DFT results

Q: What does r2SCAN+rVV10 give for a free-standing (111) slab of polar orthorhombic (Pca21) Hf0.5Zr0.5O2 with 2 cation layers (polar axis: c, ordering: alternate Hf and Zr planes, adsorbates per 45 Å²: 1 OH⁻ on positive face, 1 H⁺ on negative face) (remark: not checked against measurements)?
A: The mean bond distance to the cations for 2-coordinate OH on the positively polarised face is 2.30 Å and the ⟨q_Bader⟩ for OH coordinated by 2 cations on the positive polar face is -0.68 e.

Q: What does r2SCAN+rVV10 give for a free-standing (001) slab of polar orthorhombic (Pca21) HfO2 with 6 cation layers (c-axis polarization, 26 Å² cell, 2 H2O added to each surface, 1 H⁺ relocated from the positively poled to the negatively poled surface) (remark: not checked against measurements)?
A: The avg. OH–cation bond length (CN 2, negative polar face) is 2.18 Å, the mean Bader charge on OH bonded to 2 cations at the negative polar face is -0.68 e, the average bond length of H2O coordinated to 1 cation on the negatively polarized surface is 2.25 Å and the average Bader charge q_B of H2O attached to 1 cation on the negatively polarised face is -0.02 e.

Q: What does r2SCAN+rVV10 give for a slab model of the monoclinic ZrO2 (-111) surface (P21/c, free-standing, 5 cation layers) (44 Å² surface cell, 1 HF added to each of the top and bottom faces) (remark: not checked against measurements)?
A: The ⟨d_M–OH⟩ for surface μ_2-OH is 2.19 Å and the avg. OH Bader charge (at the surface, bound to 2 cations) is -0.69 e.